Ag-Sn compound AgSn [I4/m], (110) surface plane, slab thickness = 15.0 Å
functional: LDA
density of electronic states g(E) within roughly 0.2 eV on either side of the Fermi level: 0.383 states/eV per atom

GeMn₂SiY, (100) surface slab, thickness of about 8 Å, with substitution of the outermost Mn by Re
functional: r2SCAN
density of electronic states g(E) within roughly 0.2 eV on either side of the Fermi level: 0.714 states/eV per atom

TaO₂ (tantalum(IV) oxide) [I4₁/a], (110) surface plane, slab thickness = 3.4 Å
functional: r2SCAN
density of electronic states g(E) within roughly 0.2 eV on either side of the Fermi level: 0.457 states/eV per atom

EuCo2P2 [I4/mmm], (101) surface, 10.6 Å film
functional: PBEsol
density of electronic states g(E) within roughly 0.2 eV on either side of the Fermi level: 1.247 states/eV per atom
spin polarization P close to the Fermi level: 57.69 %
highest spin moment of any atom: 6.648 Bohr magnetons

Ag-Cu compound Ag₃Cu₂ [R-3m], (11-20) surface plane, slab thickness = 11.1 Å
functional: r2SCAN+D4
density of electronic states g(E) within roughly 0.2 eV on either side of the Fermi level: 0.323 states/eV per atom

Nb-Ag compound Nb₃Ag₂ [I4/mmm], (110) surface plane, slab thickness = 9.5 Å
functional: HISS
density of electronic states g(E) within roughly 0.2 eV on either side of the Fermi level: 0.507 states/eV per atom

Y2ZnAl [Fm-3m], (110) surface, 12.6 Å film
functional: vdW-DF-C09
density of electronic states g(E) within roughly 0.2 eV on either side of the Fermi level: 0.975 states/eV per atom

Pd-Ag compound Pd₂Ag₇ [P-31m]
functional: GAM
remark: doubtful
density of electronic states g(E) within roughly 0.2 eV on either side of the Fermi level: 0.330 states/eV per atom

CeCu2Si2 [I4/mmm], (100) surface, 6.0 Å film
functional: HSE06
remark: doubtful: the average over energy may be far from the value at the Fermi level itself, and can even change the other way
density of electronic states g(E) within roughly 0.2 eV on either side of the Fermi level: 0.606 states/eV per atom

Ba-Ni-Sn compound BaNiSn [P2₁3], (001) surface plane, slab thickness = 10.3 Å
functional: HSE06
density of electronic states g(E) within roughly 0.2 eV on either side of the Fermi level: 0.348 states/eV per atom

YB [Cmcm], (100) surface, 3.5 Å film
functional: HISS
remark: doubtful
density of electronic states g(E) within roughly 0.2 eV on either side of the Fermi level: 0.326 states/eV per atom

Pt-Pd-Ni compound PtPd₃Ni₄ [I4/mmm], (100) surface plane, slab thickness = 3.8 Å
functional: r2SCAN
density of electronic states g(E) within roughly 0.2 eV on either side of the Fermi level: 0.883 states/eV per atom
spin polarization P close to the Fermi level: -64.12 %
highest spin moment of any atom: 1.128 Bohr magnetons